crystal & symmetry & system & functional & remark & result \\
\hline
CoCuO$_2$ delafossite & - & temperature: 300 & r²SCAN+U & - & lattice thermal conductivity in its best direction at 300 K by the Boltzmann equation in r2SCAN+U 121.03 W/(m K); mean lattice thermal conductivity with one isotope of each element at 300 K by the Boltzmann equation in r2SCAN+U 121.44 W/(m K); share of the heat-carrying phonons' scattering that is by four-phonon collisions at 300 K by the Boltzmann equation in r2SCAN+U 13 %; free path beyond which half of the heat is carried at 300 K by the Boltzmann equation in r2SCAN+U 144.6 nm; rise in the lattice thermal conductivity in r2SCAN+U at 300 K with one isotope of each element 2.6 % \\
GaCoLa$_2$O$_6$ & R$\bar{3}$ & temperature: 300 & r²SCAN+U & - & lattice thermal conductivity in its best direction at 300 K by the Boltzmann equation in r2SCAN+U 4.04 W/(m K); lattice thermal conductivity in its worst direction at 300 K by the Boltzmann equation in r2SCAN+U 2.99 W/(m K); ratio of the best direction's lattice thermal conductivity to the worst's at 300 K by the Boltzmann equation in r2SCAN+U 1.35; mean lattice thermal conductivity with one isotope of each element at 300 K by the Boltzmann equation in r2SCAN+U 3.34 W/(m K); mean width of the phonons, as a share of their frequency, in r2SCAN+U at 300 K 2.9 %; share of the lattice thermal conductivity that is tunnelling between modes at 300 K by the Boltzmann equation in r2SCAN+U 13 % \\
KNi2CoO6 & P-31m & temperature: 300 & r²SCAN+U & - & lattice thermal conductivity in its best direction at 300 K by the Boltzmann equation in r2SCAN+U 51.31 W/(m K); lattice thermal conductivity in r2SCAN+U at 300 K in the worst direction 2.18 W/(m K); ratio of the lattice thermal conductivity in r2SCAN+U at 300 K in the best direction to that in the worst 23.5; mean lattice thermal conductivity with one isotope of each element at 300 K by the Boltzmann equation in r2SCAN+U 37.75 W/(m K); mean width of the phonons, as a share of their frequency, in r2SCAN+U at 300 K 0.6 %; share of the heat-carrying phonons' scattering that is by four-phonon collisions at 300 K by the Boltzmann equation in r2SCAN+U 9 % \\
InAlMoO6 & P321 & temperature: 300 & r²SCAN+U & - & lattice thermal conductivity in its best direction at 300 K by the Boltzmann equation in r2SCAN+U 4.65 W/(m K); mean lattice thermal conductivity with one isotope of each element at 300 K by the Boltzmann equation in r2SCAN+U 4.42 W/(m K); share of the heat-carrying phonons' scattering that is by four-phonon collisions at 300 K by the Boltzmann equation in r2SCAN+U 4 %; free path beyond which half of the heat is carried at 300 K by the Boltzmann equation in r2SCAN+U 59.5 nm \\
Co$_3$LaO$_6$ & C2/m & temperature: 300 & r²SCAN+U & - & lattice thermal conductivity in its best direction at 300 K by the Boltzmann equation in r2SCAN+U 45.83 W/(m K); mean lattice thermal conductivity with one isotope of each element at 300 K by the Boltzmann equation in r2SCAN+U 31.63 W/(m K); share of the heat-carrying phonons' scattering that is by four-phonon collisions at 300 K by the Boltzmann equation in r2SCAN+U 3 %; free path beyond which half of the heat is carried at 300 K by the Boltzmann equation in r2SCAN+U 36.5 nm \\
Mn$_2$F$_5$ & P$\bar{1}$ & temperature: 300 & r²SCAN+U & without scattering by spins & lattice thermal conductivity in its best direction at 300 K by the Boltzmann equation in r2SCAN+U 3.18 W/(m K); mean lattice thermal conductivity with one isotope of each element at 300 K by the Boltzmann equation in r2SCAN+U 2.06 W/(m K); lattice thermal conductivity along a at 300 K by the Boltzmann equation in r2SCAN+U 2.58 W/(m K); lattice thermal conductivity along b at 300 K by the Boltzmann equation in r2SCAN+U 2.42 W/(m K); lattice thermal conductivity along c at 300 K by the Boltzmann equation in r2SCAN+U 1.91 W/(m K) \\
CoKO$_2$ & R$\bar{3}$m & temperature: 300 & r²SCAN+U & - & lattice thermal conductivity in its best direction at 300 K by the Boltzmann equation in r2SCAN+U 40.87 W/(m K); lattice thermal conductivity in its worst direction at 300 K by the Boltzmann equation in r2SCAN+U 15.92 W/(m K); ratio of the best direction's lattice thermal conductivity to the worst's at 300 K by the Boltzmann equation in r2SCAN+U 2.57; mean lattice thermal conductivity with one isotope of each element at 300 K by the Boltzmann equation in r2SCAN+U 33.27 W/(m K); mean width of the phonons, as a share of their frequency, at 300 K by the Boltzmann equation in r2SCAN+U 0.6 %; share of the lattice thermal conductivity that is tunnelling between modes at 300 K by the Boltzmann equation in r2SCAN+U 0.0 % \\